First-principles data

## YCrB3C (Pbam)
PBE results
E_form: -0.4 eV per atom